SrCa2I6 in C2/m by r2SCAN+rVV10 => average volume per atom 42 Å³ per atom
YRu4Ge6 in I-42m by r2SCAN => bulk modulus B0 159 GPa